crystal, symmetry, theory, result
Cu3Au2Ga, Cmmm, r²SCAN, interband ε2 (0.5 eV) 80; interband ε2 (0.75 eV) 38; interband ε2 (1 eV) 23; interband ε2 (1.25 eV) 13; interband ε2 (1.5 eV) 9.3; interband ε2 (2 eV) 6.1
SnPt4Sr2Ge3, "P-4m2, tetragonal", r²SCAN, formation energy -0.8 eV per atom